[r²SCAN+rVV10] amorphous SiO2 with 4.1 OH per nm², band of the torsion of OH bonded to Si (mixed with the motion of the slab's own bonds; the lower in wavenumber of 2 such; one mode per cell) at the reacting site after the step O-H* + SiMe3(NC4H8) → O-SiMe2(NC4H8)* + CH4, 1.5 nm² cell (remark: such values missed their lab check in r2SCAN+rVV10; one small patch, and a learned potential made the glass; the product may have lower forms; less sure, as it couples to atoms that were held): harmonic normal-mode frequency = 799 cm^-1